At the GFN1-xTB (tight binding) level, rutile RuO₂ ((110)-plane biaxial strain: +3%) shows a total energy per atom referenced to zero strain of 18.55 meV per atom and an average in-plane stress (σxx + σyy)/2 (tensile > 0) of 8.830 GPa.
At the PBEsol level, Li₂CdSiSe₂STe in Cm ((001)-plane biaxial strain: +1.6%) shows a total energy per atom referenced to zero strain of 1.991 meV per atom and an average in-plane stress (σxx + σyy)/2 (tensile > 0) of 0.818 GPa.
According to HSE06, SrPdAuSi2 in I-4m2 (+1.2% uniaxial strain along [110]) (remark: doubtful: the k-mesh, or the interpolation on it, may be too coarse) has a total energy per atom referenced to zero strain of 0.830 meV per atom and an axial stress under uniaxial loading (tensile positive) of 1.185 GPa.
At the MACE-MPA-0 (machine-learned potential) level, Cd₂Zn₃S₂Se₃ in Imm2 (uniaxial strain ∥ [010]: -1.5%) shows a total energy per atom referenced to zero strain of 1.029 meV per atom and an axial stress under uniaxial loading (tensile positive) of -0.902 GPa.
According to PBEsol, MgCN₂ in R-3m (ε = -3% along [11-20], all other strain components zero) has a total energy per atom referenced to zero strain of 5.138 meV per atom and an axial stress under uniaxial loading (tensile positive) of -4.958 GPa.
According to SevenNet-l3i5 (machine-learned potential), TaNbAsP in Pc ((010)-plane biaxial strain: +1%) has a total energy per atom referenced to zero strain of 3.918 meV per atom and an average in-plane stress (σxx + σyy)/2 (tensile > 0) of 3.619 GPa.
At the r²SCAN+D3(BJ)-ATM level, InGa₂AlO₆ in R-3 ((0001)-plane biaxial strain: -0.75%) shows a total energy per atom referenced to zero strain of 1.945 meV per atom and an average in-plane stress (σxx + σyy)/2 (tensile > 0) of -4.018 GPa.
At the PBEsol level, calcium ferrite-type SrIn₂O₄ ((010)-plane biaxial strain: -2%) shows a total energy per atom referenced to zero strain of 8.496 meV per atom and an average in-plane stress (σxx + σyy)/2 (tensile > 0) of -5.199 GPa.